Computed values

LDA run on Cu2LiKBr4 (I222) finished: harmonic average of the effective mass of holes over crystal directions = 1.071 mₑ